Within hybrid DFT (HSE06), Ga₃Zn₃Hf (R3̄m, rhombohedral) (under biaxial strain of -0.5% in the (0001) plane) is found to have a DOS near E_F (about ±0.2 eV) of 0.217 states/eV per atom, an E_strain of 0.592 meV atom⁻¹ and an average in-plane normal stress (+ tensile, − compressive) of -1.123 GPa.
AgCu3Al3 (I4mm) was studied in hybrid DFT (HSE06), where its DOS near E_F (about ±0.2 eV) equals 0.139 states/eV per atom.
Within HSEsol, Rh₇Fe (I4/mmm, tetragonal) is found to have a DOS near E_F (about ±0.2 eV) of 0.715 states/eV per atom, a spin polarisation of the electronic states near the Fermi level of 7.67 % and a maximum local spin moment of 3.700 μ_B.
PdPtCo₆ (Fm3̄m, cubic) was studied in WC, where its DOS near E_F (about ±0.2 eV) equals 1.143 states/eV per atom, its spin polarisation of the electronic states near the Fermi level equals -72.94 % and its maximum local spin moment equals 1.736 μ_B.
Within DFT-PBEsol, ZnPtRhTa (I4̄m2, tetragonal) is found to have a DOS near E_F (about ±0.2 eV) of 0.345 states/eV per atom and a mean magnitude of the group velocity on the Fermi surface of 3.334 10⁵ m/s.
Within DFT (r2SCAN), Mn5CoNi (R3m) (-1% biaxial strain in the (0001) plane) is found to have a DOS near E_F (about ±0.2 eV) of 1.328 states/eV per atom, an E_strain of 4.169 meV atom⁻¹ and an average in-plane normal stress (+ tensile, − compressive) of -6.807 GPa.
Within DFT-PBEsol, Zr₃MgO (Cmcm, orthorhombic) is found to have a DOS near E_F (about ±0.2 eV) of 0.611 states/eV per atom, an isotropic shear modulus μ (Hill approximation) of 63.92 GPa, an E_VRH of 160.4 GPa, a ν (Hill average) of 0.255, a longitudinal wave velocity of the polycrystalline aggregate of 5.799 km/s and a polycrystalline transverse sound velocity of 3.327 km/s.
Ga₃Co₄W (P4/mmm, tetragonal) was studied in DFT (r2SCAN), where its DOS near E_F (about ±0.2 eV) equals 0.567 states/eV per atom, its isotropic shear modulus μ (Hill approximation) equals 103.1 GPa, its E_VRH equals 268.8 GPa, its elastic modulus C11 equals 370.0 GPa, its elastic modulus C12 equals 137.3 GPa and its elastic modulus C13 equals 196.3 GPa.
Bi₄Au₄Ba (I4/m, tetragonal) was studied in DFT (LDA) (remark: doubtful), where its DOS near E_F (about ±0.2 eV) equals 0.378 states/eV per atom.
Within DFT (r2SCAN), PdSrSi₂ (Cmcm, orthorhombic) is found to have a DOS near E_F (about ±0.2 eV) of 0.408 states/eV per atom.
Within DFT-PBEsol, CoRb₂F₄ (I4/mmm, tetragonal) (uniaxial strain ∥ [110]: +1%) is found to have a DOS near E_F (about ±0.2 eV) of 0.769 states/eV per atom, a spin polarisation of the electronic states near the Fermi level of -100 %, a maximum local spin moment of 2.672 μ_B, an E_strain of 0.243 meV atom⁻¹ and an axial stress under uniaxial loading (tensile positive) of 0.629 GPa.
Within OFR2, Mo₅WN₃ (P3m1, trigonal) (under biaxial strain of +1% in the (0001) plane) is found to have a DOS near E_F (about ±0.2 eV) of 0.570 states/eV per atom.
CoNiZrHf (F4̄3m, cubic) (lattice fixed to that of HfZrRuCo) was studied in WC, where its DOS near E_F (about ±0.2 eV) equals 0.993 states/eV per atom, its mean magnitude of the group velocity on the Fermi surface equals 3.396 10⁵ m/s, its spin polarisation of the electronic states near the Fermi level equals 4.35 % and its maximum local spin moment equals 0.758 μ_B.
Al₂CuRh (P4/mmm, tetragonal) was studied in BEEF-vdW, where its DOS near E_F (about ±0.2 eV) equals 0.315 states/eV per atom and its mean magnitude of the group velocity on the Fermi surface equals 6.996 10⁵ m/s.
Within DFT (r2SCAN), BaCu2O3 (Cmmm) (+1% biaxial strain in the (001) plane) is found to have a DOS near E_F (about ±0.2 eV) of 0.300 states/eV per atom, an E_strain of 2.673 meV atom⁻¹ and an average in-plane normal stress (+ tensile, − compressive) of 3.094 GPa.
Within mBEEF, CoV₅Si₂ (P4̄m2, tetragonal) (uniaxial strain ∥ [110]: +3.6%) is found to have a DOS near E_F (about ±0.2 eV) of 0.745 states/eV per atom.